DFT results

cubic magnesium iron hydride (Mg2FeH6) (Fm-3m) by LDA (VWN) → calculated Eg (direct) 1.756 eV
PdAgCuSe4 (Imma) by r²SCAN → theoretical density 6.535 g/cm^3, average nearest-neighbor distance ⟨dNN⟩ 2.482 Å, cell length a 7.057 Å, unit cell dimension b 7.450 Å, cell parameter along the c axis 11.48 Å, mean first-shell distance ⟨R⟩ for the Se site 2.508 Å
Cu2Ga2Sn (P-3m1) by GGA-PBEsol → ΔHf 0.03 eV atom⁻¹
triclinic C12H36Cl12O6S6Tc3 (P-1), at 3 gigapascals by HSE (remark: doubtful) → directional harmonic mean hole mass ⟨1/mh*⟩⁻¹ 4.209 m0
Mg2CuScS4 (I-42m) by MACE-MPA-0 (machine-learned potential) → average volume per atom 22.3 Å³/atom
cubic K3O4Sb (P-43n), -4.5% (001) biaxial strain, out-of-plane dimension fixed by HSE → calculated Eg (direct) 4.660 eV, mean in-plane normal stress in the tension-positive convention -4.680 GPa
filled skutterudite LaRu4Sb12 by GGA-PBEsol → average volume per atom 23.4 Å³/atom
tetragonal Cu2Pt5Zr (I4/mmm) by GGA-PBEsol → ΔHf -0.59 eV atom⁻¹
triclinic Co4Pt7 (P-1) by r²SCAN → ΔHf -0.11 eV atom⁻¹
tetragonal Al2CoFeMn2Ni2 (P-4m2) by GGA-PBEsol → magnetic moment per atom 1.12 μB per atom
anti-Ruddlesden–Popper As2Ca4O (I4/mmm), (100) in-plane biaxial strain of +1.5% by r²SCAN → CBM effective mass 0.30 m0
rhombohedral Bi3SbSeTe5 (R3m) by r²SCAN+D3(BJ) → calculated bandgap energy 0.59 eV
tetragonal LaRu2Si2Sr (P4mm) by PET-OMAD-S (machine-learned potential) (remark: without LO-TO splitting) → highest phonon wavenumber at q = 0 (without LO–TO splitting) 353 cm-1
beta′-RuTa, (100) in-plane biaxial strain of -1% by MACE-MPA-0 (machine-learned potential) → E(ε) − E(0) 2.845 meV/atom, mean in-plane normal stress in the tension-positive convention -2.698 GPa
orthorhombic ClCs2I3Pb (Immm) by PET-OMat-S (machine-learned potential) → ΔHf -1.43 eV atom⁻¹
rhombohedral Co3MoRuTi (R3m) by r²SCAN → theoretical density 9.257 g/cm^3, average nearest-neighbor distance ⟨dNN⟩ 2.475 Å, cell length a 4.690 Å, cell parameter along the c axis 11.91 Å, average nearest-neighbor distance at the 16-coordinate Ti site 2.816 Å
chalcopyrite CuGaS2 (I-42d), +0.75% uniaxial strain along [100] by r²SCAN → CBM effective mass 0.17 m0 [experiment: unstrained CuGaS2 (I-42d): electron mass 0.13 m_e (phase-shift-difference)]
Ba5BiAsO2 (Cm), on the lattice of Ba5BiSbO2 by HSE → calculated bandgap energy 1.54 eV
rhombohedral AuBiSn2 (R-3m) by PET-OMat-S (machine-learned potential) (remark: without LO-TO splitting) → highest phonon wavenumber at q = 0 (without LO–TO splitting) 120 cm-1
rhombohedral GaGe3Ni4 (R3) by GGA-PBEsol → theoretical density 8.704 g/cm^3, average nearest-neighbor distance ⟨dNN⟩ 2.398 Å, cell length a 6.508 Å, cell parameter along the c axis 8.150 Å, average nearest-neighbor distance at the 13-coordinate Ni site 2.653 Å
SnBiO4 (I-4m2) by GGA-PBEsol → average volume per atom 15.5 Å³/atom
trigonal ordered Mg0.5Cd0.5BeTe2 (P3m1) by HSE → cell length a 4.244 Å, cell parameter along the c axis 14.40 Å, theoretical density 4.918 g/cm^3, average nearest-neighbor distance ⟨dNN⟩ 2.570 Å
trigonal Hf9NbO3Ta2 (P-3m1) by PET-OMat-S (machine-learned potential) → average volume per atom 17.6 Å³/atom
cubic InLi2Ni (F-43m) by vdW-DF-cx (remark: without LO-TO splitting) → highest phonon wavenumber at q = 0 (without LO–TO splitting) 435 cm-1